Calculated properties

a slab model of the antipolar orthorhombic Pbca ZrO₂ (001) surface (free-standing, 6 cation layers) (indexed on a 10.1 × 5.3 × 5.1 Å cell, bare, doped with 1 Al for Zr and 1 interstitial H per 53 Å² cell, dopants in the middle layers) was studied in PBEsol on r²SCAN+rVV10 geometries (remark: not checked against measurements; includes a lasting rearrangement of the host; includes a rearrangement of a face), where its energy of solution of aluminum from corundum and H₂O, forming monoclinic ZrO₂ equals 0.826 eV per Al and its absolute change in vacuum-level offset upon doping equals 0.98 eV.